Computed values

crystal & symmetry & system & functional & remark & result \\
\hline
Sr6TeS4Se & C2/m & - & MACE-MPA-0 (machine-learned potential) & - & volume 30.1 Å³ per atom \\
BaTa2S6 & C2/m, No. 12 & - & HSE & - & calculated band gap 2.00 eV \\
ordered Cs0.4Li0.6At & C2/m, No. 12 & (010)-oriented surface, 4.8 Å thin film & r²SCAN & - & electron affinity 1.95 eV \\
Sc2TiGa9 & P4/mmm, No. 123 & - & HISS & - & density of states within about 0.4 eV of the Fermi level 0.313 states/eV per atom \\
PtNi3 & I4/mmm & (100) surface, 5.4 Å film & r2SCAN+rVV10 & - & work function 5.12 eV \\
Ta3Mo4 & R-3m, No. 166 & (0001)-oriented surface, 13.0 Å thin film & r2SCAN+SOC & - & calculated band gap 0.00 eV \\
ordered Sr0.5Ca0.5SO4 & P-3m1, No. 164 & chlorine substituting for oxygen (1-fold site), sublattice concentration 1/24 & r²SCAN & - & net spin moment of the cell 1 μB; largest spin moment on one atom 0.262 μB \\
MnPtCuAl & F-43m, No. 216 & - & LDA & - & net magnetic moment 0.86 μB per atom \\
ordered GaP0.5As0.5 & P2_1/m, No. 11 & (010)-oriented surface, 13.7 Å thin film & r²SCAN & - & electron affinity 4.32 eV \\
Na2PbMnCl6 & R3, No. 146 & - & r2SCAN+rVV10 & - & largest spin moment on one atom 4.557 μB \\
Ti3Rh2NiGaAl2 & Amm2, No. 38 & niobium substituting for titanium (site 1 of 2), 16.7% Nb substitution & GGA-PBEsol & - & density of states within about 0.4 eV of the Fermi level 0.586 states/eV per atom \\
CaSb2F12 & - & neutral fluorine vacancy (site 5 of 6) in a sheet, 30-atom supercell & HSE & - & calculated widest gap near the Fermi level 2.884 eV; calculated gap between filled and empty levels 2.261 eV; net spin moment of the cell 1 μB; largest spin moment on one atom 0.161 μB \\
Y8SiBi3Te4 & R-3m & neutral Te vacancy (site 1 of 2), 32-atom cell, from the pure elements & r2SCAN+SOC & doubtful: it includes the strain energy of another functional's geometry & formation energy 4.25 eV \\
Mo3VTe8 & Pmm2, No. 25 & neutral vanadium self-interstitial, 24-atom host supercell, chemical potentials taken from the elemental phases & r²SCAN & doubtful: it includes the strain energy of another functional's geometry & formation energy 0.22 eV \\
Cu3AsSe4 & Pmn2_1, No. 31 & neutral selenium self-interstitial, 32-atom supercell & GGA-PBEsol & - & density of states within about 0.4 eV of the Fermi level 0.427 states/eV per atom \\
MgRuGa & Amm2, No. 38 & (100)-oriented surface, 14.7 Å thin film & mBEEF & - & calculated band gap 0.00 eV \\
Al2Cu & P21/m & (010) surface, 9.7 Å film & r2SCAN+D4 & - & surface energy 1.26 J/m² \\
Sc5SnBi4 & I4/m & (100) surface, 9.4 Å film & HISS & - & work function 4.55 eV \\
Hf5S2Se6Te2 & P3m1 & neutral Se vacancy (site 1 of 6), 45-atom cell, from the pure elements & r2SCAN+D3(BJ)-ATM & doubtful: it includes the strain energy of another functional's geometry & formation energy 4.18 eV \\
LaAl2Si2 & P-3m1 & neutral Al-on-Si antisite, 45-atom cell & LDA & - & density of states within about 0.4 eV of the Fermi level 0.332 states/eV per atom \\
rhombohedral perovskite LaNiO3 & - & calcium substituting for lanthanum, sublattice concentration 1/8 & r²SCAN & - & lattice constant a 5.435 Å; lattice constant c 13.04 Å; mean distance from the doped site to its 9 nearest neighbours 2.616 Å; change in volume per atom -1.318 % \\
ZrSn3S5BrTe2 & Cm, No. 8 & distant dopant pair & HSE & - & density of states within about 0.4 eV of the Fermi level 0.216 states/eV per atom \\
Zr4NbZn5 & P4/mmm & - & GGA-PBEsol & - & formation energy -0.22 eV per atom \\
K2AgAuTe2 & P-6m2, No. 187 & (11-20)-oriented surface, 7.0 Å thin film & HSE & doubtful: it includes the strain energy of another functional's geometry & surface energy 0.28 J/m² \\